Simulation summary

tungstenite (tungsten disulfide) [P6_3/mmc], spin polarization neglected; r2SCAN; volumetric mass density: 7.19 g/cm^3; cohesion energy: 5.53 eV per atom [experiment: WS2 (2H, P63/mmc): density 7.732 g/cm³ (calculated from X-ray cell); WS2 (P63/mmc): cohesive energy 5.78 eV per atom]
Ti6Sn5 [P63/mmc]; r2SCAN; ΔH_f: -0.4 eV per atom